SrCu2ThTe4 (P-3m1)
functional: HSEsol
ΔHf: -1.02 eV/atom

BiPbO2Br (Cmcm)
functional: r2SCAN+rVV10
ΔHf: -1.38 eV/atom

rhombohedral perovskite RbGeI3
functional: r2SCAN
ΔHf: -0.87 eV/atom

VFeOF6 (Ima2)
functional: r2SCAN+U
ΔHf: -2.56 eV/atom

LuSiSe3 (R-3)
functional: r2SCAN+rVV10
ΔHf: -1.27 eV/atom

MnSbO4 (I41md)
functional: PBE
ΔHf: -1.46 eV/atom

FeTeSe (Pmn21)
functional: r2SCAN
ΔHf: -0.16 eV/atom

Y2CBr2 (P-3m1)
functional: r2SCAN+rVV10
ΔHf: -1.56 eV/atom

FeCoSr2O6 (P42/mnm)
functional: r2SCAN+U
ΔHf: -2.06 eV/atom

CrLiS2 (P63mc)
functional: PBE
ΔHf: -1.02 eV/atom

K3CrS4 (P-421c)
functional: r2SCAN
ΔHf: -1.12 eV/atom

Cs2NaLaSb2 (P-4m2)
functional: r2SCAN
ΔHf: -0.90 eV/atom